According to SevenNet-0 (machine-learned potential), a chlorine dopant on a fluorine site in a sheet of AcFBrI (1 in 9) has a substitution energy of 2.75 eV.
At the SCAN+rVV10 level, a scandium dopant on an indium site in antiperovskite Ni₃InN (1 in 8) (remark: doubtful: it includes the strain energy of another functional's geometry) shows a substitution energy of -0.98 eV.
According to vdW-DF-cx, a lithium dopant on a tin site in stannite-type Cu₂ZnSnSe₄ (1 in 4) (remark: doubtful: it includes the strain energy of another functional's geometry) has a substitution energy of -0.01 eV.
At the SG4 level, Mg substituting for Si (next to 6 Si) in GeSi7 in R-3m (1 in 28) shows a substitution energy of 0.33 eV.
According to DFT (LDA), Mo substituting for Ti in Ti2ZnN in P63/mmc (1 in 16) (remark: doubtful: it includes the strain energy of another functional's geometry) has a substitution energy of 1.53 eV.
According to DFT (LDA), a cadmium dopant on an aluminum site (site 2 of 2) in ordered In₀.₆Al₀.₄As₀.₄Sb₀.₆ in Cm (1 in 6) (remark: doubtful: it includes the strain energy of another functional's geometry) has a substitution energy of 0.32 eV.
According to rev-vdW-DF2, an aluminum dopant on a lead site in La₂Pd₂Pb in P4/mbm (1 in 6) (remark: doubtful: it includes the strain energy of another functional's geometry) has a substitution energy of 0.24 eV.
According to hybrid DFT (HSE06), a silicon dopant on a boron site (next to 3 As and 1 P) in In₃B₃P₅As in P3m1 (1 in 9) has a substitution energy of -0.19 eV.
At the optB88-vdW level, a lead dopant on a silicon site in Y₂Pt₄Ga₃Si in P-4m2 (1 in 4) (remark: doubtful: it includes the strain energy of another functional's geometry) shows a substitution energy of 1.92 eV.
According to DFT-PBEsol, a gallium dopant on a zinc site in La₂PdZn in P2₁/m (1 in 8) has a substitution energy of -0.53 eV.
According to OFR2, an antimony dopant on a tin site (site 1 of 3) in CdSn₅Te₆ in C2/m (1 in 15) (remark: doubtful: it includes the strain energy of another functional's geometry) has a substitution energy of 0.65 eV.
At the MACE-MPA-0 (machine-learned potential) level, a rubidium dopant on a cesium site (18-fold site) in Cs₂PdBi₂ in C2/c (1 in 12) shows a substitution energy of 0.24 eV.
According to DFT-PBEsol, an indium dopant on a mercury site in Li₂HgBr₄ in P-42m (1 in 4) has a substitution energy of -0.15 eV.
According to DFT (r2SCAN), an arsenic dopant on an iridium site in Cs₂KIrBr₆ in Fm-3m (1 in 4) has a substitution energy of -0.39 eV.
At the hybrid DFT (HSE06) level, a lead dopant on a lithium site in LiMnBO₃ in P-6 (1 in 6) (remark: not the ground state) shows a substitution energy of 5.70 eV.
According to DFT (LDA), a bismuth dopant on a molybdenum site in ordered W₀.₅Mo₀.₅STe in R3m (1 in 4) (remark: doubtful: it includes the strain energy of another functional's geometry) has a substitution energy of 4.32 eV.
According to HSE06+D3(BJ), a cadmium dopant on a silver site in AgCN₄H₄ in P-1 (1 in 4) (remark: doubtful: it includes the strain energy of another functional's geometry) has a substitution energy of 0.50 eV.
At the MACE-MPA-0 (machine-learned potential) level, a titanium dopant on an yttrium site (17-fold site) in YSi₃ in I4/mmm (1 in 8) shows a substitution energy of 1.36 eV.
At the r2SCAN+rVV10 level, a palladium dopant on a platinum site (next to 4 Pt and 8 W) in WPt in Amm2 (1 in 18) shows a substitution energy of 0.56 eV.
According to TM, a scandium dopant on a zirconium site (next to 6 S) in Zr₃S₃Se₂Te in P3m1 (1 in 12) (remark: doubtful: it includes the strain energy of another functional's geometry) has a substitution energy of 0.12 eV.
At the SevenNet-l3i5 (machine-learned potential) level, a hafnium dopant on a lutetium site in Lu₃Al₅O₁₂ in Ia-3d (1 in 12) shows a substitution energy of 1.16 eV.
At the DFT (r2SCAN) level, Ge substituting for Al (site 3 of 4) in CdAl4As4S in R3m (1 in 16) shows a substitution energy of 2.02 eV.
At the DFT (r2SCAN) level, a copper dopant on a magnesium site in MgIn₈ in I4/mmm (1 in 4) (remark: doubtful) shows a substitution energy of 0.96 eV.
At the MACE-MPA-0+D3(BJ) (machine-learned potential) level, a tin dopant on a selenium site in hexagonal CdSe (1 in 18) shows a substitution energy of 2.58 eV.
At the r2SCAN+SOC level, a bismuth dopant on a tantalum site in Ta₂Co in I4/mcm (1 in 16) (remark: doubtful: it includes the strain energy of another functional's geometry) shows a substitution energy of 2.08 eV.
At the DFT (r2SCAN) level, a cadmium dopant on an aluminum site in V₃Al₂C in P4₁32 (1 in 8) shows a substitution energy of 1.40 eV.
According to optB88-vdW, a hafnium dopant on a calcium site (site 2 of 3) in ordered Sr₀.₃₇₅Ca₀.₆₂₅ in Cmmm (1 in 20) (remark: doubtful: it includes the strain energy of another functional's geometry) has a substitution energy of 1.88 eV.
According to DFT (r2SCAN), an iron dopant on a palladium site (site 4 of 4) in Zr₂Pd₉Zn in P4/mmm (1 in 36) has a substitution energy of 0.70 eV.
At the MS-B86bl level, a germanium dopant on a silicon site in Ti₄Si₂CN in P-3m1 (1 in 8) (remark: doubtful: it includes the strain energy of another functional's geometry) shows a substitution energy of -0.12 eV.
According to DFT (r2SCAN), a hafnium dopant on an indium site (site 1 of 2) in InSb-IV in Cmcm (1 in 12) has a substitution energy of 0.14 eV.
At the PET-OMAD-S (machine-learned potential) level, a cadmium dopant on an indium site (3-fold site) in In₂S in R-3m (1 in 16) shows a substitution energy of -0.07 eV.
At the DFT (LDA) level, a bismuth dopant on a selenium site in a sheet of ordered MoS₀.₅Se₀.₅Te (1 in 6) (remark: doubtful: it includes the strain energy of another functional's geometry) shows a substitution energy of 2.26 eV.